First-principles data

PBE0-D3(BJ)//ωB97X-D3(BJ) run on gas-phase dissociative electron attachment e⁻ + Ta(NEt)I3 → Ta(NEt)I2 + I⁻ (remark: not checked against measurements) finished: thermochemical threshold at 0 K = 0.56 eV
ωB97M-V//ωB97X-D3(BJ) run on electron-induced dipolar dissociation of gaseous SnCl2(OH) into Cl⁻ and SnCl(OH)⁺ (remark: not checked against measurements) finished: thermochemical threshold at 0 K = 7.96 eV
ωB97M-V//ωB97X-D3(BJ) run on the gas-phase dissociative electron attachment e⁻ + TeF6 → TeF5⁻ + F (remark: not checked against measurements) finished: thermochemical threshold at 0 K = -1.11 eV
PBE0-D3(BJ)//ωB97X-D3(BJ) run on appearance of Cl⁺ from gaseous RhOCl2 under electron impact (co-products: RhOCl + 2 e⁻) (remark: not checked against measurements) finished: thermochemical threshold at 0 K = 15.84 eV
B2GP-PLYP-D3(BJ)//ωB97X-D3(BJ) run on electron-induced heterolysis Si(CF3)F → SiF⁺ + CF3⁻ in the gas phase (remark: not checked against measurements) finished: thermochemical threshold at 0 K = 8.60 eV
B2GP-PLYP-D3(BJ)//ωB97X-D3(BJ) run on gas-phase ion-pair formation e⁻ + tfac → CH3C(O)CHCO⁺ + CF3⁻ + e⁻, parent molecule: the neutral radical of the trifluoroacetylacetonato ligand (remark: not checked against measurements) finished: thermochemical threshold at 0 K = 8.87 eV
CCSD(T)//ωB97X-D3(BJ) run on loss of H⁻ from InH2(NH2) on gas-phase electron attachment to leave neutral InH(NH2) (remark: not checked against measurements) finished: thermochemical threshold at 0 K = 2.35 eV
r2SCAN-D4//ωB97X-D3(BJ) run on gas-phase ion-pair formation e⁻ + GeMe(OMe) → Ge(OMe)⁺ + CH3⁻ + e⁻ (remark: not checked against measurements) finished: thermochemical threshold at 0 K = 9.29 eV